r²SCAN+SOC gives a neutral Rh antisite on the Pd site in RhPd₂In₄ (space group I4/mmm) (28-atom simulation cell) a density of electronic states g(E) within roughly 0.4 eV on either side of the Fermi level of 0.450 states/eV per atom. Experiment gives undoped TiO2 (rutile, P42/mnm) a band gap of 3.0 eV (bulk). r²SCAN predicts that an Y substitutional on Ti in rutile titanium dioxide (1 in every 8 substituted) (remark: doubtful) has a calculated largest gap near EF of 2.461 eV and a calculated energy gap between occupied and unoccupied states of 0.000 eV. HSE12s+SOC gives a (112̄0)-oriented FrKCl₂ surface (space group R3̄m) (4.7-Å-thick slab) an ionization energy of 6.84 eV. r²SCAN predicts that a slab cut parallel to the (110) plane of YPd₂Sn (~7 Å thick, outermost Pd replaced by Au) has a density of electronic states g(E) within roughly 0.2 eV on either side of the Fermi level of 0.432 states/eV per atom. MS-B86bl gives a neutral As antisite on the Sb site (3-fold site) in a sheet of Sb₃AsS₆ (40-atom simulation cell) (remark: doubtful) an ionization energy of 5.37 eV. r²SCAN predicts that Pd substituting for Ge in ZnGeO3 (space group Pnma) (1 in 8) has a substitutional energy of 4.14 eV. BEEF-vdW gives a Pb substitutional on In (8-fold site) in La₃Zn₈In₃ (space group C2/m) (1 in every 6 substituted) (remark: doubtful: it includes the strain energy of another functional's geometry) a substitutional energy of 0.26 eV. HSE06 predicts that a (100)-oriented ScRuPtSn surface (space group I4̄m2) (8.6-Å-thick slab) (remark: doubtful: it includes the strain energy of another functional's geometry) has a surface energy per unit area of 1.75 J/m².